First-principles data

* SnGe3Se3Te (Pm): r2SCAN+rVV10 min. Sn–1NN distance 2.783 Å, longest Sn bond length in the first coordination shell 2.905 Å